Simulation summary

1. AlInBSb<sub>3</sub> (P3m1, trigonal): r2SCAN meta-GGA E<sub>f</sub> 0.16 eV per atom
2. Ta<sub>2</sub>Nb<sub>2</sub>CN<sub>3</sub> (Pm, monoclinic): HSE06 hybrid DFT (remark: doubtful: it includes the strain energy of another functional's geometry) E<sub>f</sub> -1.05 eV per atom